First-principles data

r2SCAN+rVV10 gives the reaction Si-H + H2 → Si-H + H2 of one molecule with one Si-H bond in hydrogenated amorphous silicon carbonitride (SiCN:H) with 21% H (modelled as Si46N32C26H28) (at one 1.46 Å bond picked for a low product, with the attacked Si bonded to 1 H, 2 N and 1 C, and the leaving H to 1 Si, with the molecule beside it, before it reacts) (remark: the glass is a bond-switching model) a distance of the departing hydrogen atom from the attacked silicon atom of 1.46 Å, a d(Si–H) between the attacked atom and the attacking atom from the molecule of 6.27 Å, a distance between the molecule's attacking and transferred hydrogen atoms of 0.75 Å and a separation between the leaving and transferred hydrogen atoms of 6.70 Å.